Computed values

## a (110) superlattice of rock-salt SrO and BaO, 2 and 2 cation planes in turn, stress-free
DFT-LDA results
remark: not checked against measurements
energy relative to 0.5 rock-salt SrO + 0.5 rock-salt BaO: 41.6 meV per formula unit